Simulation summary

Within SCAN+rVV10, ZnCd3Se4 (space group P-43m) (remark: doubtful: it includes the strain energy of another functional's geometry) is found to have a mixing energy relative to ZnSe and CdSe in the F4̄3m structure of 9.727 meV atom⁻¹.
NbTiSi₄ (niobium titanium silicide) (space group Amm2, #38) was studied in r²SCAN, where its formation energy from the elements equals -0.48 eV atom⁻¹.
Within PBEsol, CN (space group Pnnm, #58) is found to have a V/N of 6.1 A^3/atom.
Within PBEsol, bcc Ba ((001)-plane biaxial strain: -3%) is found to have a density of states N(E) averaged over approximately E_F ± 0.2 eV of 1.290 states/eV per atom, a Fermi velocity averaged over the Fermi surface of 3.810 10⁵ m/s, a Drude ħω_p (rms average over x, y and z) of 3.026 eV, a Drude plasma frequency for light polarized in the basal plane of 2.993 eV, an intraband plasma frequency ω_p (E ∥ c) of 3.093 eV and a directionally averaged resistivity–mean free path product of 22.76 10⁻¹⁶ Ω m².
Rb₄IrO₄ (rubidium iridium oxide) (space group C2/m, #12) was studied in PBEsol, where its lowest zone-center optical phonon frequency (negative if imaginary) equals 73.56 cm-1.
Within LDA, Cu7Sn (space group Fm-3m) is found to have a density of states N(E) averaged over approximately E_F ± 0.2 eV of 0.299 states/eV per atom.
Within SevenNet-l3i5 (machine-learned potential), VTaC (space group R3m) (remark: doubtful: the cell is unstable against strain in DFT) is found to have a C44 of 47.06 GPa, a ν_H of 0.370, a polycrystalline longitudinal elastic wave velocity v_l of 5.296 km/s, a transverse elastic wave velocity in the polycrystal of 2.404 km/s and a Debye temperature from elastic wave velocities of 346.1 K.
the Hf-Zr-Co-Zn compound HfZrCo₂Zn (space group Imm2, #44) (uniaxially strained by +1.5% along [010]) was studied in OFR2, where its density of states N(E) averaged over approximately E_F ± 0.2 eV equals 0.893 states/eV per atom, its E_strained − E_unstrained equals 1.977 meV atom⁻¹ and its σ_uniaxial (tensile > 0) equals 2.867 GPa.
PtS (platinum sulfide) (space group P4₂/mmc, #131) (-2.4% biaxial strain parallel to (110), zero out-of-plane strain) was studied in PET-OMat-S (machine-learned potential) (remark: without LO-TO splitting), where its highest-frequency Γ mode without LO–TO splitting equals 495 cm-1.
Cs₂Ga₂BiAsO (space group Cm, #8) was studied in HSE06, where its theoretical energy band gap equals 0.91 eV.
Within LDA, Cd₂HgSe₃ (cadmium mercury selenide) (space group P3m1, #156) is found to have a theoretical energy band gap of 0.00 eV.
In3AlN3Sb (space group R3m) was studied in r²SCAN, where its density of states N(E) averaged over approximately E_F ± 0.2 eV equals 0.145 states/eV per atom.
Rb₂ZnH₄ (rubidium zinc hydride) (space group I4/mmm, #139) was studied in PET-MAD-S 1.6 (machine-learned potential), where its C44 equals 8.72 GPa, its ν_H equals 0.216, its polycrystalline longitudinal elastic wave velocity v_l equals 3.248 km/s, its transverse elastic wave velocity in the polycrystal equals 1.956 km/s and its Debye temperature from elastic wave velocities equals 256.1 K.
Within r²SCAN+rVV10, GeSi₃C₃Sn (space group Pmm2, #25) is found to have a V/N of 15.2 A^3/atom.
Within rVV10, Ge₂TiF₈ (space group C2/m, #12) is found to have a directional harmonic mean hole mass ⟨1/m_h*⟩⁻¹ of 1.193 m₀.
AuTlBr4 (space group C2/m) (-0.75% biaxial strain in the (010) plane) was studied in LDA (remark: doubtful: differences from other cells or methods may come from unequal k-meshes, smearings or other settings), where its lowest zone-center optical phonon frequency (negative if imaginary) equals 37.47 cm-1.